According to PBEsol, Ge4TeS3 [Pm-3m] has a ΔHf of -0.16 eV per atom.
At the PBE+D3(BJ) level, a 2D slab of VSnS2Se2 [No. 6] (2 layers thick) shows a cleavage energy of 0.45 J m-2.